Compound; Theory; Remark; Result
P63/mmc Sr(10-10) on R-3m CuGaO2(01-12); r2SCAN+rVV10; this method failed a lab check: work of separation; separation work 1.24 J m⁻²
orthorhombic Cu2GeTe3(010)/bcc Ta(100); r2SCAN+rVV10; -; "separation work 3.04 J m⁻²; smallest cross-interface atomic separation 2.57 Å; contact potential difference Φ(Cu2GeTe3) − Φ(Ta) 0.65 eV"
delafossite PtCoO2(0001)/monoclinic Lu2WO6(001); r2SCAN+rVV10; this method failed a lab check: work of separation; separation work 3.14 J m⁻²
rhombohedral AlF3(11-20)/orthorhombic SrGd2O4(001); r2SCAN+rVV10; -; "separation work 1.59 J m⁻²; smallest cross-interface atomic separation 1.79 Å; interface dipole barrier 3.09 eV"
WO3(010)–Tl(0001) interface; r2SCAN+rVV10; this method failed its lab check; "ideal work of separation (W_sep) 0.61 J m⁻²; Wad (capped at 2γ_metal) 0.61 J m⁻²; Young's contact angle 72 deg"
bilayer GeP; r2SCAN+rVV10; -; "interfacial work of separation 0.284 J m⁻²; shear stiffness 32.5 GPa/nm; interlayer gap d_gap (nucleus to nucleus) 1.830 Å"
W-terminated WC(0001)–Re(0001) interface; r2SCAN+rVV10; -; "ideal work of separation (W_sep) 5.76 J m⁻²; Wad (capped at 2γ_metal) 5.76 J m⁻²; Young's contact angle 37 deg; equilibrium interface separation deq 2.31 Å"
orthorhombic Ag5SbS4(010)/cubic PbSe(111); r2SCAN+rVV10; -; "separation work 0.32 J m⁻²; smallest cross-interface atomic separation 3.06 Å; interface dipole barrier 0.66 eV"
Ca-terminated CaZrO3(010)–Cu3Au(111) interface; r2SCAN+rVV10; this method failed a lab check: a work of adhesion's change between two substrates; "ideal work of separation (W_sep) 1.00 J m⁻²; Wad (capped at 2γ_metal) 1.00 J m⁻²; Young's contact angle 113 deg"
perovskite Ti3AlC(100)/cubic BP(110); r2SCAN+rVV10; this method failed a lab check: work of separation; separation work 2.56 J m⁻²
tetragonal ZnGa2Te4(100)/tetragonal AgGaS2(101); r2SCAN+rVV10; -; "separation work 0.34 J m⁻²; smallest cross-interface atomic separation 2.79 Å; interface dipole barrier -0.68 eV"
orthorhombic CaAg(010)/cubic LaZn(111); r2SCAN+rVV10; -; "separation work 1.52 J m⁻²; smallest cross-interface atomic separation 2.63 Å; contact potential difference Φ(CaAg) − Φ(LaZn) -0.36 eV"
cubic LuMg(100)/monoclinic Ni3Sn4(001); r2SCAN+rVV10; -; "separation work 2.73 J m⁻²; smallest cross-interface atomic separation 2.44 Å; contact potential difference Φ(LuMg) − Φ(Ni3Sn4) -1.22 eV"
orthorhombic PbZrO3(001)/tetragonal AlInP2(100) [zincblende (110)]; r2SCAN+rVV10; -; "separation work 1.29 J m⁻²; smallest cross-interface atomic separation 1.75 Å; interface dipole barrier -2.34 eV"
C2/c LuNbO4(22-1) on Pnma SnSe(100); r2SCAN+rVV10; -; "separation work 0.45 J m⁻²; smallest cross-interface atomic separation 2.31 Å; interface dipole barrier 0.19 eV"
tetragonal Nb21S8(110)/fcc Pd(111); r2SCAN+rVV10; -; "separation work 4.68 J m⁻²; smallest cross-interface atomic separation 2.38 Å; contact potential difference Φ(Nb21S8) − Φ(Pd) -1.77 eV"